| Crystal | Symmetry | Theory | E_f [eV atom⁻¹] |
|---|---|---|---|
| B2 nickel beryllide | - | DFT-PBE | -0.47 |
| monoclinic NbI2Br2 | C2/m | r2SCAN+rVV10 | -0.78 |